Simulation summary

Task: estimate the DFT (PBEsol) result for the band of the C-C stretch of CH2 bonded to two C (mixed with the bend of CH bonded to two C and Ir; 2 modes per cell) at the reacting site after the step O-H* + Ir(MeCp)(chd) → O-Ir(chd)* + MeCpH (chd = 1,3-cyclohexadiene) on alpha-cristobalite SiO2 (101) surface carrying 4.9 × 10¹⁴ single silanols/cm² (cell area 1.6 nm²) (remark: the product may have lower forms).
Answer: average length of the stretching bonds 1.516 Å